DFT results

Compound  Space group  Case  Functional  Remark  Isotropic hyperfine constant a(²⁹Si) [MHz]  Anisotropic ²⁹Si hyperfine constant b (A∥ = a + 2b) [MHz]
β-Si₃N₄  P6₃/m, no. 176  substitutional Sb impurity at the Si site, charge 0, spin 1/2, about Cs symmetry, nucleus: Si with 4 N at 1.70 to 1.73 Å, 3.23 Å from the atom with the most spin  DD-PBE0 on HSE06 geometries  this charge is never the stable one; the isotropic part lacks core polarization  -10.0  -1.12
Si  -  Os in an interstitial position, charge 0, spin 1, about Td symmetry, nucleus: Si with 4 Si at 2.35 to 2.36 Å, 4.51 Å from the atom with the most spin, mean of 12 alike  PBEsol on HSE06 geometries  the isotropic part lacks core polarization  -10.9  -0.69
beta-SiC  -  interstitial Si, 3C polytype, charge +1, spin 1/2, about Cs symmetry, nucleus: Si with 4 C at 1.85 to 1.97 Å and 1 Si at 2.48 Å, 2.48 Å from the atom with the most spin, mean of 2 alike  HSE06  this charge is never the stable one; the state is in doubt; the isotropic part lacks core polarization  -28.6  0.42
alpha-quartz SiO₂  P3₂21, no. 154  substitutional Cu impurity at the Si site, charge -2, spin 1/2, about C2 symmetry, nucleus: Si with 4 O at 1.59 to 1.62 Å, 5.94 Å from the atom with the most spin, mean of 2 alike  PBEsol on HSE06 geometries  the isotropic part lacks core polarization  -1.22  -0.15